First-principles data

According to transition-state theory on optB88-vdW//r²SCAN+rVV10, the reaction RuCp2 → C10H9Ru* + H* (by C-H scission, on the surface's metal atoms; RuCp2 = bis(cyclopentadienyl)ruthenium) at a full inhibitor layer of trimethoxy(propyl)silane (bound by Si(nPr)(OMe)3 → SiC5H13O2* + CH3O*; 1.7 per nm²) on pristine TiN(100) (10 Pa gas pressure, 1.78 nm² cell) (remark: not checked against measurements; no saddle was found; the products lie above the transition state; with estimated vibrations) has a log10 of the reactive sticking coefficient at 250 °C of -18.4.